{"formula": "Np2Te5", "sg": "P42/nmc", "xc": "PET-OMat-S (machine-learned potential)", "lowest optical phonon at the zone centre (negative if imaginary) [cm⁻¹]": 30.52}
{"formula": "TaNb3As2P2", "sg": "C2", "case": "+3% biaxial strain in the (001) plane", "xc": "PET-OMat-S (machine-learned potential)", "energy relative to the unstrained cell [meV/atom]": 33.96, "mean in-plane stress, positive in tension [GPa]": 10.00}
{"formula": "C18H16N4O2", "sg": "P-1", "case": "at 2 GPa", "xc": "rVV10", "calculated smallest direct gap [eV]": 1.474}
{"formula": "C28H26Sn2", "sg": "P-1", "xc": "M08-SO", "calculated band gap [eV]": 3.66}
{"formula": "Ag5CrP", "sg": "P4/mmm", "xc": "r2SCAN", "remark": "not the ground state; doubtful: it includes the strain energy of another functional's geometry", "energy of formation [eV/atom]": 0.22}
{"formula": "Sn2Ga2Co3", "sg": "R-3m", "xc": "LDA", "calculated band gap [eV]": 0.00}
{"formula": "ZrTeFI", "sg": "R3m", "xc": "r2SCAN+D3(BJ)", "energy of formation [eV/atom]": -1.95}
{"formula": "HfAlNbN3", "sg": "P-3m1", "case": "P-3m1 order with 0% unlike pairs", "xc": "HSE12s", "density of states within about 0.4 eV of the Fermi level [states/eV per atom]": 0.234}